First-principles data

Within PET-OMat-S (machine-learned potential), Mn3Co5Pd2 [P3m1] is found to have a bulk modulus B of 166 GPa.
ZnKP [P-6m2] (lattice fixed to that of RbZnP) was studied in PET-MAD-S 1.6 (machine-learned potential), where its bulk modulus B equals 32 GPa.
lutetium monogermanide [Cmcm] (lattice fixed to that of YGe) was studied in PET-MAD-S 1.6 (machine-learned potential), where its bulk modulus B equals 58 GPa.
CaNiN [P42/mmc] was studied in r2SCAN, where its bulk modulus B equals 117 GPa.